Computed values

* IrH(PF$_{3}$)$_{4}$* → IrH(PF$_{3}$)$_{3}$* + PF$_{3}$* on CO-precovered Ir(111) (5.6 CO/nm²), supercell area of 1.61 nm²: RPBE//rev-vdW-DF2 (remark: an adsorbed state may be short-lived; no saddle was found on the path; the reactant is unbound in this method, so this means little) energy barrier of the proposed pathway from the adsorbed reactant 2.81 eV